Computed values

1. wurtzite GaN [P63mc], Be on Ga's site next to Mg on Ga's site, charge -1, spin 1/2, about C1 symmetry, nucleus: Ga with 4 N at 1.94 to 1.96 Å, 3.43 Å from the atom with the most spin: r²SCAN on HSE06 geometries (remark: the isotropic part lacks core polarization; in a test radical the isotropic part was over 25% off the all-electron value) isotropic hf interaction constant a of ⁶⁹Ga -27.8 MHz, anisotropic part (A∥ − a$_{iso}$)/2 of the ⁶⁹Ga hyperfine interaction 0.68 MHz
2. beta-gallia, C$_{\mathrm{O}}$–Be$_{\mathrm{Ga}}$, charge 0, spin 1/2, on the Ga site with 4 O at a mean 1.84 Å and the O site with 3 Ga at a mean 1.87 Å, about C1 symmetry, nucleus: Ga with 3 O at 1.83 to 1.89 Å and 1 C at 1.96 Å, 1.96 Å from the atom with the most spin: PBEsol on HSE06 geometries (remark: this charge is never the stable one; the isotropic part lacks core polarization) isotropic hf interaction constant a of ⁶⁹Ga -29.0 MHz, anisotropic part (A∥ − a$_{iso}$)/2 of the ⁶⁹Ga hyperfine interaction 10.3 MHz
3. zinc-blende gallium(III) arsenide, V$_{\mathrm{Ga}}$–Se$_{\mathrm{As}}$, charge 0, spin 1, about Cs symmetry, nucleus: Ga with 4 As at 2.46 to 2.48 Å, 4.52 Å from the atom with the most spin, mean of 2 alike: r²SCAN on HSE06 geometries (remark: the ground state is unsure; the isotropic part lacks core polarization; in a test radical the isotropic part was over 25% off the all-electron value) isotropic hf interaction constant a of ⁶⁹Ga 17.3 MHz, anisotropic part (A∥ − a$_{iso}$)/2 of the ⁶⁹Ga hyperfine interaction 4.61 MHz